Computed values

PBEsol predicts that the (110) surface of BaLa3 (space group P4/mmm) (10.5 Å film) has a DOS near EF (about ±0.2 eV) of 1.888 states/eV per atom.
PBEsol predicts that a film, in (010) orientation, of intermetallic MgIn3Sn2 (thickness: approx. 14 Å, indexing: ordered cell, substitution: Ge for outermost Sn) (remark: doubtful) has a DOS near EF (about ±0.2 eV) of 0.457 states/eV per atom.
r2SCAN+rVV10 predicts that the (0001) intermetallic PtNi2Cu3 surface (space group R-3m) (18.8 Å thick film) has a DOS near EF (about ±0.2 eV) of 0.683 states/eV per atom, a spin polarization near EF of -50.88 % and a largest atomic spin magnetic moment of 0.765 μ_B.
r2SCAN+SOC gives the (100) intermetallic Pt2Al surface (space group Pnma) (10.8 Å thick film) a DOS near EF (about ±0.2 eV) of 0.395 states/eV per atom.
PBEsol predicts that the (110) surface of Sc3Ni2Ga (space group P4/mmm) (11.2 Å film) has a DOS near EF (about ±0.2 eV) of 0.767 states/eV per atom.
HSEsol predicts that the (001) surface of tantalum nickel germanide (TaNiGe) (space group Pnma) (3.6 Å thick film) has a DOS near EF (about ±0.2 eV) of 0.505 states/eV per atom.
HSE06 gives a film, in (10-11) orientation, of intermetallic IrRh2In4 (thickness: approx. 8 Å, indexing: ordered cell, substitution: Pb for outermost In) a DOS near EF (about ±0.2 eV) of 0.421 states/eV per atom.
PBEsol predicts that intermetallic CaYPt4Sn2 (space group P-6m2) has a DOS near EF (about ±0.2 eV) of 0.524 states/eV per atom, a Hill shear modulus of 46.13 GPa, an isotropic Young's modulus in the Voigt–Reuss–Hill (VRH) scheme of 122.7 GPa, a C11 of 205.3 GPa, a C12 of 124.9 GPa and a C13 of 72.72 GPa.
SOGGA gives a nanosheet of zirconium ditelluride (space group P6_3mc) (1L) a DOS near EF (about ±0.2 eV) of 0.320 states/eV per atom.
HSE12s gives the (001) surface of titanium vanadium carbide (Ti2V2C3) (space group C2/m) (14.8 Å thick film) (remark: doubtful: the cells may be in different spin or electronic states, so their differences needn't come from the stated change) a DOS near EF (about ±0.2 eV) of 0.214 states/eV per atom.
vdW-DF-C09 predicts that the (001) intermetallic CaCo4In6 surface (space group I-42m) (9.5 Å thick film) has a DOS near EF (about ±0.2 eV) of 1.194 states/eV per atom and a largest atomic spin magnetic moment of 1.082 μ_B.
HSE12s predicts that the (110) C2Hf2N3Zr3 surface (space group I4/mmm) (6.9 Å thick film) has a DOS near EF (about ±0.2 eV) of 0.183 states/eV per atom.
PBEsol gives intermetallic LaPt (space group Cmcm) a DOS near EF (about ±0.2 eV) of 0.725 states/eV per atom and an average Fermi velocity of 5.502 10⁵ m/s.
BLYP predicts that the (010) intermetallic Au5Zn2Al2 surface (space group C2/m) (8.7 Å thick film) has a DOS near EF (about ±0.2 eV) of 0.314 states/eV per atom.
PBEsol gives the (010) surface of V3C2 (space group Cmcm) (13.9 Å film) a DOS near EF (about ±0.2 eV) of 0.577 states/eV per atom.
r²SCAN gives the (100) surface of LaAu2Ag2 (space group I4/mmm) (6.0 Å film) a DOS near EF (about ±0.2 eV) of 0.486 states/eV per atom.
PBEsol gives the (10-11) intermetallic MgCu6Zn6 surface (space group P6/mmm) (3.8 Å thick film) a DOS near EF (about ±0.2 eV) of 0.352 states/eV per atom.
HSEsol predicts that the (11-20) intermetallic ScRu2CoGa4 surface (space group R-3m) (10.6 Å thick film) has a DOS near EF (about ±0.2 eV) of 0.392 states/eV per atom.
HISS predicts that intermetallic Cu7Al3 (space group C2/m) has a DOS near EF (about ±0.2 eV) of 0.198 states/eV per atom.
PBEsol predicts that the (110) surface of chromium manganese iridium silicide (CrMnIrSi) (space group F-43m) (4.1 Å thick film) has a DOS near EF (about ±0.2 eV) of 1.012 states/eV per atom, a spin polarization near EF of 6.38 % and a largest atomic spin magnetic moment of 3.840 μ_B.
HSE06 predicts that a film, in (100) orientation, of intermetallic Ca2Pd2Cu (around 7 Å in thickness, indices relative to the ordered structure's axes) has a DOS near EF (about ±0.2 eV) of 0.326 states/eV per atom.
PBEsol gives the (110) intermetallic WRu3Al2 surface (space group P4/mmm) (8.5 Å thick film) a DOS near EF (about ±0.2 eV) of 0.664 states/eV per atom.
HSE06 predicts that the (100) intermetallic ScPtCu surface (space group I4mm) (5.0 Å thick film) (remark: doubtful) has a DOS near EF (about ±0.2 eV) of 0.501 states/eV per atom.
mBEEF gives the (100) intermetallic NbFeNiGa surface (space group I-4m2) (3.8 Å thick film) a DOS near EF (about ±0.2 eV) of 0.695 states/eV per atom.